compound  space group  case  theory  result  measured
HfVO4  P21  no spin  PBEsol  lattice parameter along the a axis 4.874 angstrom; b 5.009 angstrom; c lattice constant 5.012 angstrom; mass density 8.075 g/cm3; mean nearest-neighbor separation 1.966 angstrom  -
ordered Ti0.6Zr0.4N  R-3m  -  LDA  lattice parameter along the a axis 3.062 angstrom; c lattice constant 37.40 angstrom; mass density 6.500 g/cm3; mean nearest-neighbor separation 2.142 angstrom  -
ZnSnF6  Pm  -3% biaxial strain in the (100) plane  PBE  lattice parameter along the a axis 4.234 angstrom; b 5.517 angstrom; c lattice constant 4.899 angstrom; mass density 4.733 g/cm3; mean nearest-neighbor separation 1.943 angstrom; distance from zinc to the closest atom in its first coordination shell 1.838 angstrom  -
Al4P2BiSb  Pmm2  +2.4% uniaxial deformation along [010]  PBEsol  lattice parameter along the a axis 4.131 angstrom; b 8.465 angstrom; c lattice constant 5.792 angstrom; mass density 4.104 g/cm3; mean nearest-neighbor separation 2.491 angstrom; distance from bismuth to the closest atom in its first coordination shell 2.671 angstrom  -
Zr2SiGeO8  I-4  -  PBEsol  lattice parameter along the a axis 4.805 angstrom; c lattice constant 10.50 angstrom; mass density 5.631 g/cm3; mean nearest-neighbor separation 1.790 angstrom  -
1T-hafnium diselenide  P-3m1  +1% equibiaxial strain in (0001)  PBE+D3(BJ)  lattice parameter along the a axis 3.753 angstrom; c lattice constant 6.042 angstrom; mass density 7.580 g/cm3; mean nearest-neighbor separation 2.677 angstrom; distance from hafnium to the closest atom in its first coordination shell 2.677 angstrom; distance from hafnium to the furthest atom in its first coordination sphere 2.677 angstrom  unstrained HfSe2 (P-3m1): a = 3.75, c = 6.16 Å (X-ray diffraction), density 7.46 g/cm³
ordered Sn0.5Ge0.5  Pmna  +0.5% equibiaxial strain in (001)  r2SCAN  lattice parameter along the a axis 4.336 angstrom; b 8.762 angstrom; c lattice constant 6.072 angstrom; mass density 5.508 g/cm3; mean nearest-neighbor separation 2.573 angstrom; distance from tin to the closest atom in its first coordination shell 2.658 angstrom  -
NaSbBr2Cl2  Pm  +1% equibiaxial strain in (100)  PBE+D3(BJ)  lattice parameter along the a axis 6.515 angstrom; b 4.101 angstrom; c lattice constant 7.229 angstrom; mass density 3.477 g/cm3; mean nearest-neighbor separation 2.733 angstrom; distance from chlorine to the closest atom in its first coordination shell 2.645 angstrom  -
ZnScZr2  Pmm2  at 6 gigapascals  PBEsol  lattice parameter along the a axis 3.130 angstrom; b 5.054 angstrom; c lattice constant 4.759 angstrom; mass density 6.460 g/cm3; mean nearest-neighbor separation 2.845 angstrom; ⟨d⟩ from the Zn site to its 12 NNs 3.037 angstrom  -
HfZr2GeO8  P-4m2  at 12 gigapascals  PBEsol  lattice parameter along the a axis 3.461 angstrom; c lattice constant 10.22 angstrom; mass density 7.619 g/cm3; mean nearest-neighbor separation 1.994 angstrom; distance from germanium to the closest atom in its first coordination shell 1.947 angstrom; distance from germanium to the furthest atom in its first coordination sphere 1.947 angstrom  -
HfTi7Si7Ge  Pm  +3% equibiaxial strain in (001)  r2SCAN  lattice parameter along the a axis 6.786 angstrom; b 3.772 angstrom; c lattice constant 9.925 angstrom; mass density 5.116 g/cm3; mean nearest-neighbor separation 2.521 angstrom; distance from germanium to the closest atom in its first coordination shell 2.509 angstrom  -
TeMoO6  Pmm2  at 3 GPa  PBE  lattice parameter along the a axis 3.786 angstrom; b 7.561 angstrom; c lattice constant 3.856 angstrom; mass density 4.808 g/cm3; mean nearest-neighbor separation 1.856 angstrom; distance from tellurium to the closest atom in its first coordination shell 1.893 angstrom  -
HfZrNbN3  Imm2  +1.5% equibiaxial strain in (100)  PBE  lattice parameter along the a axis 3.162 angstrom; b 4.571 angstrom; c lattice constant 9.795 angstrom; mass density 9.493 g/cm3; mean nearest-neighbor separation 2.250 angstrom; distance from zirconium to the closest atom in its first coordination shell 2.272 angstrom  -
Cs2Tl2Br3Cl3  Fmm2  +0.8% uniaxial deformation along [010]  r2SCAN  lattice parameter along the a axis 11.17 angstrom; b 11.77 angstrom; c lattice constant 11.43 angstrom; mass density 4.514 g/cm3; mean nearest-neighbor separation 2.960 angstrom; distance from chlorine to the closest atom in its first coordination shell 2.614 angstrom  -
Li2TaNbO6  C2  +1.2% uniaxial deformation along [010]  PBEsol  lattice parameter along the a axis 5.018 angstrom; b 9.710 angstrom; c lattice constant 5.043 angstrom; mass density 5.298 g/cm3; mean nearest-neighbor separation 1.976 angstrom; distance from lithium to the closest atom in its first coordination shell 2.049 angstrom  -
ordered Sc0.5Ga0.5N  P3m1  +3% equibiaxial strain in (11-20)  PBE  lattice parameter along the a axis 3.449 angstrom; c lattice constant 5.472 angstrom; mass density 4.317 g/cm3; mean nearest-neighbor separation 2.027 angstrom; distance from scandium to the closest atom in its first coordination shell 2.072 angstrom; distance from scandium to the furthest atom in its first coordination sphere 2.188 angstrom  -
GeBi2Te4  I-4m2  -  PBE  lattice parameter along the a axis 6.241 angstrom; c lattice constant 12.29 angstrom; mass density 6.944 g/cm3; mean nearest-neighbor separation 3.062 angstrom  GeBi2Te4 (trigonal, R-3m): density 7.512 g/cm³ (calculated from X-ray cell)
BaMnSb2  I4/mmm  at 1.5 gigapascals  PBE  lattice parameter along the a axis 4.414 angstrom; c lattice constant 24.14 angstrom; mass density 6.154 g/cm3; mean nearest-neighbor separation 3.022 angstrom; distance from barium to the closest atom in its first coordination shell 3.537 angstrom; distance from barium to the furthest atom in its first coordination sphere 3.946 angstrom  BaMnSb2 (D023, I4/mmm) at ambient pressure: a = 4.53, c = 24.34 Å
Ba2Cu2CrO5  Immm  -  PBE+U  lattice parameter along the a axis 3.775 angstrom; b 4.038 angstrom; c lattice constant 19.04 angstrom  -
RhCuAl4  I422  +2% uniaxial deformation along [001]  PBEsol  lattice parameter along the a axis 5.966 angstrom; c lattice constant 5.090 angstrom; mass density 5.029 g/cm3; mean nearest-neighbor separation 2.558 angstrom; distance from aluminum to the closest atom in its first coordination shell 2.564 angstrom; distance from aluminum to the furthest atom in its first coordination sphere 3.224 angstrom  -
TaNbAsP  Imm2  -3% equibiaxial strain in (001)  PBE  lattice parameter along the a axis 3.274 angstrom; b 3.330 angstrom; c lattice constant 11.95 angstrom; mass density 9.680 g/cm3; mean nearest-neighbor separation 2.534 angstrom; distance from arsenic to the closest atom in its first coordination shell 2.573 angstrom  -
PbSnNb2O6  P4/mmm  -  PBEsol  lattice parameter along the a axis 4.031 angstrom; c lattice constant 8.050 angstrom; mass density 7.714 g/cm3; mean nearest-neighbor separation 2.179 angstrom; distance from tin to the closest atom in its first coordination shell 2.845 angstrom; distance from tin to the furthest atom in its first coordination sphere 2.851 angstrom  -
Sr2CaMoO6  Fm-3m  at 6 GPa  PBEsol  lattice parameter along the a axis 8.107 angstrom; mass density 5.078 g/cm3; mean nearest-neighbor separation 2.113 angstrom; distance from oxygen to the closest atom in its first coordination shell 1.890 angstrom; distance from oxygen to the furthest atom in its first coordination sphere 1.890 angstrom; change in cell volume -4.200 %  -
chalcopyrite copper indium diselenide  I-42d  -1.5% equibiaxial strain in (001)  PBEsol  lattice parameter along the a axis 5.676 angstrom; c lattice constant 11.83 angstrom; mass density 5.862 g/cm3; mean nearest-neighbor separation 2.441 angstrom; distance from selenium to the closest atom in its first coordination shell 2.385 angstrom; distance from selenium to the furthest atom in its first coordination sphere 2.611 angstrom  unstrained CuInSe2 (chalcopyrite, I-42d): a = 5.785, c = 11.57 Å (298 K), density 5.65 g/cm³